{"compound": "PtCoBaO4", "space_group": "R3", "method": "r2SCAN+U", "net magnetization [Bohr magnetons per atom]": 0.05}